Computed values

Calculations on the Co_3 cluster on α-cristobalite SiO₂(101) (4.9 NH₂/nm²) (lowest form found, unreacted with the surface) with rev-vdW-DF2 (remark: the same calculation in r2SCAN+rVV10 missed its lab check; may include a change of the surface itself; rests on an intact structure that is metastable against reacting with the surface; the surface is metastable, as it has a lower form; the flat form isn't level) yield an E_(N−1) + E_1 − E_N (adsorbed clusters and isolated adatom) of 1.22 eV. Calculations on an adsorbed molybdenum cluster of 3 atoms on clean α-MoO₃(010) (lowest form found, unreacted with the surface) with r²SCAN+rVV10 (remark: this method missed its lab check; an atom lies within the surface; includes a change of depth between the clusters) yield an E_(N−1) + E_1 − E_N (adsorbed clusters and isolated adatom) of 0.08 eV. With r²SCAN+rVV10, we obtain for a 4-atom Re cluster on bare ZrN(100) (lowest form found, unreacted with the surface) (remark: this method missed its lab check; the program warned about an electronic state) an E_(N−1) + E_1 − E_N (adsorbed clusters and isolated adatom) of 2.90 eV. With r²SCAN+rVV10, we obtain for Sn_5 on ML 1T-PtSe₂ (lowest form found, unreacted with the surface) (remark: this method missed its lab check; the program warned about an electronic state) an E_(N−1) + E_1 − E_N (adsorbed clusters and isolated adatom) of 1.44 eV. Calculations on Mg 6-mer on clean Si(100) reconstructed p(2×2) with buckled dimers (lowest form found, unreacted with the surface) with r²SCAN+rVV10 (remark: this method missed its lab check; may include a change of the surface itself; an atom lies within the surface) yield an E_(N−1) + E_1 − E_N (adsorbed clusters and isolated adatom) of 0.00 eV. With rev-vdW-DF2, we obtain for a 5-atom In cluster on bare rutile TiO2(110) (lowest form found, unreacted with the surface) (remark: the same calculation in r2SCAN+rVV10 missed its lab check; a larger cell may hold a lower, longer shape; the program warned about an electronic state; depends on the slab's thickness) an E_(N−1) + E_1 − E_N (adsorbed clusters and isolated adatom) of -0.62 eV.